amorphous SiO2 with 4.1 OH per nm², reaction [C4H9O3P]H* + Ru(EtCp)2 → [C4H9O3P]Ru(EtCp)* + EtCpH (Ru(EtCp)2 = bis(ethylcyclopentadienyl)ruthenium) at a full inhibitor layer of butylphosphonic acid (bound by BuPO3H2 + OH* → PC4H10O3* + H2O; 3.4 per nm²), 1.45 nm² cell by r2SCAN+rVV10 (remark: not checked against measurements; from a constrained structure, not a true saddle; one patch of a glass that a learned potential made; the slab has a lower form) -> transition-state energy (relative to the separated reactants) 2.08 eV, activation barrier (from the adsorbed state) 2.96 eV